With PW6B95-D3(BJ)//ωB97X-D3(BJ), we obtain for the gas-phase protolysis MoH2Cp2 + N2H4 → MoH2(NH2NH)Cp + CpH (remark: the same calculation in ωB97M-V missed its lab check on transition metals' reaction enthalpies) an enthalpy change from reactants to products at 298 K of 150.1 kJ/mol.
With r²SCAN-D4//PBE0-D3(BJ), we obtain for the gas-phase reaction HfCl3(NHEt) → HfHCl3 + HN=CHMe (remark: not checked against measurements; the saddle lies below the separated products) an enthalpy of activation at 298 K (one step) of 161.4 kJ/mol.
With RPBE, we obtain for O diffusion along the coherent interface of Rh(111) with Ru(0001) (matched at 1:1 surface cells, rotated by 0°, Ru strained by -0.6% and -0.6%) (remark: the same calculation in r2SCAN missed its lab check; an idealized interface) a relative energy of substitutional O, referenced to the most stable O state there of 0.00 eV and an excess energy of O on an interstitial site over the most favorable O configuration there of 0.08 eV.
With ωB97M-V//ωB97X-D3(BJ), we obtain for the gas-phase dissociative electron attachment e⁻ + GeCpMe3 → GeMe3⁻ + Cp (remark: not checked against measurements) a thermochemical reaction threshold ΔE(0 K) of 1.54 eV.
Calculations on an In atom (neighbours O at 2.03, 2.17, 2.18, 2.18 and 2.20 Å; nearest metal Zn at 2.77 Å; 2.17 Å from the defect) at an O vacancy (charge +1; the missing O was bonded to 1 In, 1 Ga and 1 Zn; nearest metals Zn at 1.7 Å, Ga at 2.0 Å, In at 2.2 Å, Ga at 2.8 Å and Zn at 3.5 Å) in amorphous phase of In-Ga-Zn-O with 2:1:1 cation stoichiometry with r²SCAN (remark: not checked against measurements; a learned potential made the glass; it may ionize in a larger cell; this method's Ga and In couplings were 30 to 70% too small in two measured radicals; the isotropic part lacks core polarization; this form is never the stable one in HSE06) yield an isotropic hyperfine parameter a for In-115 of 471 MHz, a ¹¹⁵In A-tensor principal value (smallest by absolute value) of 430 MHz, a second-strongest principal hyperfine coupling to the indium-115 nucleus of 432 MHz and a ¹¹⁵In hyperfine coupling tensor principal component (largest in magnitude) of 550 MHz.
Calculations on the gas-phase insertion SiBr4 + SiH2 → SiH2BrSiBr3 with transition-state theory with Eckart tunneling on ωB97M-V//ωB97X-D3(BJ) (remark: this method missed its lab check on rates; overstated, as the saddle lies below the reactants; may be far slower at low pressure) yield a log10 k at 100 °C (high-pressure limit, k in cm³ molecule⁻¹ s⁻¹) of -12.2, a log10 k at 200 °C (high-pressure limit, k in cm³ molecule⁻¹ s⁻¹) of -12.5, a log10 k at 300 °C (high-pressure limit, k in cm³ molecule⁻¹ s⁻¹) of -12.6 and a log10 k at 400 °C (high-pressure limit, k in cm³ molecule⁻¹ s⁻¹) of -12.7.
Calculations on interstitial Mo in C (Fd-3m) with r²SCAN with HSE06 band edges (remark: a lower state may be missing; not converged with the cell's size; less sure for a partly filled d or f shell; the host's gap may be too narrow) yield a donor level (+1/0) above Ev of 0.94 eV, a donor level (+1/0) below Ec of 4.36 eV, an acceptor level (0/-1) above Ev of 4.96 eV and an acceptor level (0/-1) below Ec of 0.33 eV.
Calculations on a pair made of a lithium-for-zinc substitution and a fluorine-for-oxygen substitution (Li_Zn–F_O) in wurtzite ZnO (charge 0, atom: Li with 3 O at 1.92 to 1.93 Å and 1 F at 2.12 Å, part of the defect) with PBEsol ΔSCF on r²SCAN geometries (remark: such values missed their lab check, which had only other elements) yield a ΔEB(Li 1s) relative to Li_Zn (q = -1) of 0.86 eV.
Calculations on a rhenium-for-silicon substitution (Re_Si) in α-quartz SiO₂ (#154) (total magnetic moment 4 μB for q = -1 and 3 μB for q = -2, metastable configuration at q = -2) with HSE06 (remark: the spin is unsure) yield a ΔQ (-1/-2) of 10.80 amu^½ Å and a largest shift in atomic position between the relaxed -1 and -2 charge states of 0.86 Å.
With r²SCAN-D4//rev-vdW-DF2, we obtain for gaseous MoF5 in the saturated vapor over solid Mo4F20 (molecular crystal, sp. gr. C2/m, Z(primitive) = 1) (remark: the same calculation in rev-vdW-DF2 missed its lab check on differences between like compounds; melting and decomposition are ignored; the crystal's vibrations may need more k-points; a very soft mode may overstate the entropy and pressure) an amount fraction at the temperature at which the equilibrium vapour pressure is 1 Torr of 1.1e-05.
Calculations on HfCp2Cl2 adsorbed on bare β-Mo2N(001) (coverage 0.69 per nm², reacted: split into HfC10H10Cl (on Mo) and Cl (on Mo), 1 Hf-Cl bond opened) with rev-vdW-DF2 (remark: the same calculation in r2SCAN+rVV10 missed its lab check; the surface is metastable, as it has a lower form; other products may be lower) yield an E_ads for reactive adsorption from the gas phase (negative if exothermic) of -2.47 eV.
With rev-vdW-DF2, we obtain for the reaction 5 TaN(s) + NH3(g) → Ta5N6(s) + 3/2 H2(g) (remark: not checked against measurements) an electronic energy of reaction of -0.01 eV, a reaction free energy at 200 °C with each gas at 1 bar of -0.57 eV, a reaction free energy at 300 °C with each gas at 1 bar of -0.62 eV and a reaction free energy at 400 °C with each gas at 1 bar of -0.67 eV.
Calculations on a pair made of a vacant gallium site and an arsenic-for-nitrogen substitution (Va_Ga–As_N) in α-GaN (net magnetization 1 μB (q = 0), 0 μB (q = -1)) with HISS (remark: the same atoms are lower as another defect; it has rearranged away from the named sites; one charge is never the lowest (negative U)) yield a ΔQ (0/-1) of 11.57 amu^½ Å and a largest shift in atomic position between the relaxed 0 and -1 charge states of 1.06 Å.
With RPBE on rescaled rev-vdW-DF2 geometries, we obtain for a substitutional Ag impurity at a lattice site 3.0 Å beneath the (101̄0) surface of Ru (remark: the same calculation in rev-vdW-DF2 missed its lab check on pure metals) a substitution energy of Ag for Ru relative to bulk Ag and bulk Ru of 1.94 eV and an E_seg (vs. equivalent site 4.6 Å deep, negative when this site is preferred) of 0.16 eV.
Calculations on the gas-phase reaction MoO2Et2 → MoO2Et + Et with PBE0-D3(BJ) yield a d(Mo-C) to the leaving ligand in the reactant of 2.105 Å, a total WMBO to the leaving ligand of 0.81, a reciprocal of the compliance constant of the bond that breaks of 221 N/m, a sum of Bader atomic charges over the leaving ligand in the reactant of -0.32 e and a bond snapping energy (electronic, unrelaxed fragments) of 325 kJ/mol.
Calculations on interstitial H in zinc-blende AlAs (F-43m) (charge +1, no free-carrier scattering, 1e20 defects/cm³, 300 K, relaxation-time approximation) with HSE06 (partly with r²SCAN force constants) + T-matrix and Boltzmann transport (remark: the same calculation in r2SCAN missed its lab check on dopants that give free carriers; the defect's scattering is probably a little low; rough, as an atom is too loosely held to be harmonic) yield a vibrational frequency below which modes carry 50% of the phonon heat flux of 2.7 THz and a MFP at the 50% point of the phonon thermal conductivity accumulation function of 94 nm.
Calculations on an isolated HfO₂(011) slab of 5 cation layers cleaved from the bulk polar orthorhombic Pmn21 phase (indexed on a 3.4 × 5.1 × 3.8 Å cell, with 4 H2O taken up on each face per 43 Å² cell, faces named by its polarization as cut) with r²SCAN+rVV10 (remark: not checked against measurements; the film left that phase as it relaxed, and what it became depends on the search) yield a mean bond distance to the cations for 2-coordinate OH on the positively polarised face of 2.23 Å, an avg. Bader partial charge of OH (bound to 2 cations, positive polar surface) of -0.70 e, a mean Bader charge of H2O bound to no cations (at the polarization's positive face) of 0.00 e, an average bond length of H₂O coordinated to 1 cation on the positively polarized surface of 2.30 Å and a mean net charge from Bader analysis of H₂O with 1 cation neighbour on the polarisation's positive face of 0.02 e.
Calculations on Sr-doped polar orthorhombic ZrO₂ (Pca2₁) with Sr on 3.12% of cation sites and charge-compensating vacancies on 1.56% of O sites (biaxially strained (-1%) (111) film, one Zr₃₁SrO₆₃ special quasi-random supercell, monodomain state, direction 1 the long axis and direction 3 the polar axis, with P measured from fluorite) with LDA (remark: not checked against measurements) yield a piezoelectric stress coefficient e33 of -2.10 C m⁻², a piezoelectric stress coefficient e31 of -0.94 C m⁻², a piezoelectric stress coefficient e32 of -1.95 C m⁻², a piezoelectric stress coefficient e15 of -0.12 C m⁻² and a piezoelectric stress coefficient e24 of 0.71 C m⁻².
With HSE06 ΔSCF on r²SCAN geometries, we obtain for a Ga atom (with a share of the trapped electrons; neighbours O at 1.85, 1.86 and 1.87 Å; nearest metal In at 2.48 Å; 4.38 Å from the defect) at interstitial H (charge -1; as a hydroxyl; nearest metals Ga at 2.3 Å, Ga at 2.4 Å, In at 2.6 Å, Ga at 2.8 Å and Ga at 3.0 Å) in amorphous In-Ga oxide (In:Ga = 1:5) (remark: not checked against measurements; a learned potential made the glass; metals trap two of the electrons, and in HSE06 such forms are almost never as stable as charge +1; without the cell's charged background, about 0.2 eV higher per unit of positive charge) a Ga 2p binding energy relative to the average for gallium in the defect-free film of -0.68 eV.
Calculations on the dissociation of adsorbed Hacac into adsorbed acac and H on Rh(111) (Hacac: acetylacetone (enol), acac: acetylacetonate) with RPBE//rev-vdW-DF2 (remark: the reactant is unbound in this method, so this means little) yield an activation energy from the adsorbed reactant of 0.84 eV.
With r²SCAN, we obtain for Cl on O's site in amorphous In-Zn oxide (In:Zn = 2:1) (charge +1, as a chloride ion, with Cl bonded to In at 2.53 Å, In at 2.57 Å, In at 2.88 Å) (remark: a learned potential made the glass) a highest harmonic wavenumber of the defect with the host atoms frozen of 297 1/cm and a Bader charge on that Cl atom of -0.68 e.
Calculations on a zinc-for-silicon substitution (Zn_Si) in beta-Si₃N₄ (under the most favourable growth conditions for the dopant, Δμ_Zn = -0.19 eV and Δμ_Si = -1.6 eV relative to the elemental phases) with r²SCAN with HSE06 band edges (remark: the defect may not keep this charge in a larger cell; not checked against measurements) yield a formation energy at the VBM for charge state +1 of 5.20 eV.
With PBEsol (partly with r²SCAN force constants) + T-matrix and Boltzmann transport, we obtain for an antimony-for-arsenic substitution (Sb_As) in zinc-blende GaAs (#216) (N_defect = 1E+20 cm-3, zero defect charge) (remark: the same calculation in r2SCAN missed its lab check) a lattice contribution to the thermal conductivity at 200 K of 43.9 W m⁻¹ K⁻¹, a lattice contribution to the thermal conductivity at 400 K of 21.7 W m⁻¹ K⁻¹ and a lattice contribution to the thermal conductivity at 600 K of 14.1 W m⁻¹ K⁻¹.
Calculations on the reaction MoOCl4 → MoOCl3* + Cl* at a full inhibitor layer of acetylacetone (enol) (bound by Hacac → C5H7O2* + ½ H2; 2.7 per nm²), less one molecule per cell, on bare W(110) (1.48 nm² cell) with optB88-vdW//r²SCAN+rVV10 (remark: not checked against measurements) yield a TS energy relative to separated reactants of -4.43 eV and a transition-state energy relative to the adsorbed state of 1.00 eV.
With optB88-vdW//r²SCAN+rVV10, we obtain for the reaction Mo(MeCp)(CO)2(NO) → O* + C8H7MoNO2* (Mo(MeCp)(CO)2(NO) = dicarbonyl(methylcyclopentadienyl)(nitrosyl)molybdenum) on bare Cu(111) (0.88 nm² cell) (remark: r2SCAN+rVV10 missed its lab check on barriers) a transition-state energy relative to the adsorbed state of 0.79 eV and a TS energy relative to separated reactants of -0.01 eV.
Calculations on the aqueous cleavage of the Si-Si bond of SiH2(OH)-SiH2OH (a cluster model of silicon) by HF2⁻ (3 further explicit waters, etchant at 1 mol/L, associative path) with ωB97M-V/SMD//B3LYP-D4 (remark: this method missed its lab check) yield an electronic energy of the post-reactive complex measured from the reactants at infinite separation of -199.0 kJ/mol.
With r²SCAN+rVV10, we obtain for a 4-atom Ru cluster on TiN(111), with a full layer of O in the places of the next N (lowest form found, unreacted with the surface) (remark: this method missed its lab check; rests on an intact structure that is metastable against reacting with the surface; an idealized termination) an energy to split into supported clusters of 2 and 2 atoms of 3.47 eV.
With PBEsol on HSE06 geometries, we obtain for a sodium-for-indium substitution (Na_In) in bixbyite In₂O₃ (#206) (charge -1, spin 1/2, on the In site with 6 O at a mean 2.18 Å, about C1 symmetry, nucleus: In with 6 O at 2.13 to 2.25 Å, 2.22 Å from the atom with the most spin) (remark: this charge is never the stable one; the isotropic part lacks core polarization) a ¹¹⁵In isotropic hyperfine constant of -82.6 MHz and an axial hyperfine parameter b for indium-115 (with A∥ = a + 2b) of -2.38 MHz.
Calculations on gaseous TaF4(NHtBu) (name: (tert-butylamido)tetrafluorotantalum) with PBE0-D3(BJ)//ωB97X-D3(BJ) (remark: not checked against measurements; the ion is at best metastable) yield a first adiabatic ionization energy of 8.95 eV.
With r²SCAN, we obtain for an In atom (with a share of the trapped electrons; neighbours O at 2.16, 2.26, 2.28, 2.34 and 2.65 Å; nearest metal Ga at 2.59 Å; 4.85 Å from the defect) at interstitial H (charge -1; as a hydroxyl; nearest metals Zn at 2.3 Å, Ga at 2.5 Å, Ga at 2.5 Å, Zn at 2.6 Å and Zn at 2.8 Å) in amorphous phase of In-Ga-Zn-O with 2:1:2 cation stoichiometry (remark: such values missed their lab check, which had only other elements; a learned potential made the glass; metals trap two of the electrons, and in HSE06 such forms are almost never as stable as charge +1; the sign means little, as η is near 1) an indium-115 quadrupolar coupling C_Q of 269 MHz and a η (EFG) of 0.90.
Calculations on a Cl atom (bonded to Si, and to Zn of the surface) of intact adsorbed SiMe3Cl on pristine surface of amorphous InGaZnO₄ (0.86 nm⁻² coverage) with r²SCAN+rVV10 (remark: one small patch, and a learned potential made the glass; at best metastable, as a reacted form is lower) yield a d_Cl-Si of 2.17 Å, an interatomic distance of the Cl-Zn bond (adsorbate to substrate) of 2.39 Å and a height h above the top non-H atom of the adsorbate-free slab of 0.6 Å.
With transition-state theory on rev-vdW-DF2//r²SCAN+rVV10, we obtain for the reaction O-H* + Mo(NMe2)4 → O-Mo(NMe2)3* + HNMe2 (Mo(NMe2)4 = tetrakis(dimethylamido)molybdenum) on native oxide of Co metal (wurtzite CoO(0001) model, 5.7 bridging OH groups per nm²) (10 Pa gas pressure, 1.40 nm² cell) (remark: this method missed its lab check on sticking probabilities; a spin crossing wasn't calculated; an electron probably moves on adsorption; includes a rearrangement of the surface; its electronic state is in doubt; this method nearly closes the oxide's gap) a log10 of net reaction events per site per second at 150 °C, disregarding competing reactions of 1.3, a log10 of net reaction events per site per second at 250 °C, disregarding competing reactions of 3.4, a log10 of net reaction events per site per second at 350 °C, disregarding competing reactions of 3.8 and a log10 of net reaction events per site per second at 450 °C, disregarding competing reactions of 2.9.